Compound  Space group  System  Functional  Remark  Result
Ag3In  Pmmn  -  HSE06  doubtful: it includes the strain energy of another functional's geometry  E_f -0.07 eV/atom
Fe3Al  Fm-3m  Sb substituting for Fe (next to 8 Fe), 1 in 24  PBEsol  -  density of states N(E) averaged over approximately EF ± 0.4 eV 1.133 states/eV per atom; spin polarisation in the vicinity of the Fermi level -14.51 %; net μ_spin per cell 39.88 μ_B; highest spin magnetic moment among all atomic sites 2.409 μ_B
monoclinic CuSnBiSe₃(001) surface  P2₁/m  slab thickness = 8.8 Å  PBEsol  -  E_surf 0.25 J m-2
BiAlO₃  -  film with its surfaces parallel to the (001) planes, roughly 10 angstroms thick, using the ordered phase's crystallographic axes, outermost bismuth atoms replaced by gallium  HISS+SOC  -  calculated minimum direct energy gap 4.114 eV
Ca4Bi4O8ICl3  Cm  -  r2SCAN  -  effective mass of electrons 0.75 mₑ
Ca3PdIn3Sn2  P-62m  (10-10) surface, 6.5 Å film  r2SCAN  -  E_surf 0.85 J m-2
trigonal ordered In₀.₅Al₀.₅As(11-20) surface  P3m1  slab thickness = 16.6 Å  rVV10  -  calculated band gap 0.86 eV
orthorhombic HfTiNiSi₃  Amm2  -  PBEsol  -  density of states N(E) averaged over approximately EF ± 0.2 eV 0.722 states/eV per atom
RuAsTe  P-1  Sb substituting for As, 1 in 12  sX-LDA  -  calculated width of the largest electronic gap close to EF 1.443 eV; calculated energy separation between the highest filled and lowest empty states 1.443 eV
monoclinic SrMg₉Y₂  C2/m  Pb_Mg (site 2 of 3), 1-in-27 replacement  HSE06  doubtful: it includes the strain energy of another functional's geometry  ΔE_sub -0.82 eV
tetragonal Ni₂AuCu  I-4m2  -  PBEsol+DMFT  -  largest screened d-shell local moment in the paramagnetic phase 0.332 μ_B; highest instantaneous on-site magnetic moment of the d electrons 1.009 μ_B; quasi-particle mass in units of the bare band mass 2.298
orthorhombic La₂Au(001) surface  Pnma  slab thickness = 18.8 Å  SG4  doubtful: it includes the strain energy of another functional's geometry  E_surf 0.91 J m-2
tetragonal LaTi₂Ga₄(100) surface  I4/mmm  slab thickness = 3.4 Å  PET-MAD-S 1.6 (machine-learned potential)  -  E_surf 1.55 J m-2
orthorhombic KNaAu₂Se₂  Amm2  Naᵢ×, supercell size: 24 atoms, reference: pure elements  r2SCAN  -  defect formation energy 0.69 eV
hexagonal zirconium disulphide  P6₃mc  Sb_Zr, 1-in-8 replacement  PET-OMat-S+D3(BJ) (machine-learned potential)  -  ΔE_sub 4.40 eV
melilite-type Sr₂MnSi₂O₇  -  Sr_Mn×, supercell size: 48 atoms, reference: pure elements  PBEsol  -  defect formation energy -2.59 eV